## GaN, Ge(Ga)-Ge(Ga) pair
HSE06 hybrid DFT results
remark: shallow levels aren't counted
only stable charge: 2 e

## α-quartz GeO2 [P3121, no. 152], Si(Ge)-Si(Ge) pair
HSE06 hybrid DFT results
remark: shallow levels aren't counted
only stable charge: 0 e

## c-In2O3, Si(In)-Ge(In) pair
HSE06 hybrid DFT results
remark: shallow levels aren't counted
only stable charge: 2 e

## Si, V(Si)-Pt(Si) pair
HSE06 hybrid DFT results
remark: shallow levels aren't counted
only stable charge: -2 e